First-principles data

compound & symmetry & case & theory & remark & oxygen-17 hyperfine interaction tensor eigenvalue closest to zero [MHz] & intermediate-magnitude principal value of the ¹⁷O hyperfine tensor [MHz] & ¹⁷O A-tensor eigenvalue of largest magnitude [MHz] & core-polarisation term of the isotropic ¹⁷O HFCC [MHz] \\
\hline
HfO2 & Pca21 & C on O's site, charge -1, spin 1/2, on the O site with 4 Hf at a mean 2.18 Å, about C1 symmetry, nucleus: O with 3 Hf at 2.02 to 2.16 Å, 2.84 Å from the atom with the most spin & DFT-HSE06 & the electron may be partly the host's own & -3.67 & -3.79 & -11.2 & 1.81 \\